Simulation summary

With r2SCAN+rVV10, we obtain for AgBr4Y (C2/m, monoclinic) a b-axis hole effective mass of 0.58 m₀, a m*_h (4° off [10−1]) of 2.0 m₀ and a m_h* (23° from c*) of 5.0 m₀.